hydroxylated bixbyite In2O3(111) surface with 3.4 bridging OH/nm², band of the bend of OH bonded to three In (the lower in wavenumber of 2 such; 3 modes per cell) at the reacting site before the step O-H* + HfCl4 → O-HfCl3* + HCl, 1.8 nm² supercell
functional: r2SCAN+rVV10
remark: such values missed their lab check in r2SCAN+rVV10
harmonic band position averaged over modes with intensities as weights: 575 1/cm
harmonic vibrational frequency upon H-to-D isotopic substitution: 430 1/cm

the gas-phase dissociation Ru(NH3) → Ru + NH3
functional: B2GP-PLYP-D3(BJ)//ωB97X-D3(BJ)
remark: not checked against measurements; a ground state's spin is unsure; an atom's spin-orbit lowering may be too small
bond dissociation energy (BDE) at 0 K: 0.39 eV

(110) facet of CoAl, Al/Co-terminated, with adsorbed AlF, 0.91 nm² surface supercell
functional: rev-vdW-DF2
work function of the adsorbate-covered surface at 1.1 per nm²: 5.49 eV
mean atoms-in-molecules (Bader) net charge per adsorbate at 1.1 per square nanometre: 0.74 e
work function of the adsorbate-covered surface at 6.6 per nm²: 4.59 eV
mean atoms-in-molecules (Bader) net charge per adsorbate at 6.6 per square nanometre: 0.76 e
work function of the adsorbate-covered surface at 8.8 per nm²: 4.34 eV
mean atoms-in-molecules (Bader) net charge per adsorbate at 8.8 per square nanometre: 0.65 e

amorphous phase of InGaZnO4 (270 K/ps quench), O atom (bonded to 1 In and 2 Ga; 3.86 Å from the defect) at interstitial H (charge -1; as a hydroxyl; nearest metals Ga at 2.5 Å, In at 2.7 Å, Zn at 3.0 Å, In at 3.4 Å and In at 3.5 Å)
functional: r2SCAN
remark: not checked against measurements; a learned potential made the glass; it may ionize in a larger cell; metals trap two of the electrons, and in HSE06 such forms are almost never as stable as charge +1; without the cell's charged background, about 0.2 eV higher per unit of positive charge; with the core hole its sign may differ
initial-state O 1s binding energy relative to the average for oxygen in the defect-free film: 0.21 eV
initial-state oxygen 1s core-electron binding energy minus that of the same atom without the defect: 0.00 eV

amorphous oxide of In and Zn in the atomic ratio 1:3, In atom (bonded to 5 O; 3.58 Å from the defect) at an O vacancy holding one H (charge -1; as H on metal; the missing O was bonded to 1 In and 3 Zn; nearest metals Zn at 1.5 Å, Zn at 1.7 Å, Zn at 1.8 Å, Zn at 2.6 Å and Zn at 2.9 Å)
functional: r2SCAN
remark: not checked against measurements; a learned potential made the glass; metals trap two of the electrons, and in HSE06 such forms are almost never as stable as charge +1; without the cell's charged background, about 0.2 eV higher per unit of positive charge; with the core hole its sign may differ
initial-state In 1s binding energy relative to the average for indium in the defect-free film: 0.23 eV
initial-state indium 1s core-electron binding energy minus that of the same atom without the defect: 0.04 eV

a-MgSiO3, reaction Si-O + H2O → Si-OH + H-O of one molecule with one Si-O bond, one 1.71 Å bond screened for low product energy, nearest neighbours 4 O for the attacked Si and 2 Si plus 1 Mg for the leaving O, whose remaining bonds lie 112° and 112° from this one
functional: r2SCAN+rVV10
remark: not checked against measurements; a learned potential made the glass; other bonds change too; the search is unsure in glasses with a metal; counted from a lower form of the glass
insertion energy of the intact molecule from the gas phase to a site beside the bond in the empty glass: -0.52 eV

gaseous Ga2(NEt2)2(tBu)2Cl2, from the crystal with space group P-1, 1 formula unit per primitive cell
functional: rev-vdW-DF2
total dipole moment: 0.00 D
lowest normal-mode frequency (harmonic): 9 1/cm
mean Ga-Cl bond length: 2.232 Å
mean Ga-C bond length: 2.008 Å
mean Ga-N bond length: 2.043 Å

clean TiN(100) surface, reaction Zr(NMe2)4 → C8H23N4Zr* + H* (by C-H scission, on the surface's metal atoms; Zr(NMe2)4 = tetrakis(dimethylamido)zirconium) at a full inhibitor layer of aniline (bound by aniline → C6H6N* + ½ H2; 4.5 per nm²), 1.78 nm² surface unit cell
functional: r2SCAN+rVV10
remark: an unconfirmed saddle
net Bader charge of the reacting Ti atom at the TS: 1.90 e
net Bader charge of the reacting C atom at the TS: 0.66 e
net Bader charge of the reacting H atom at the TS: -0.41 e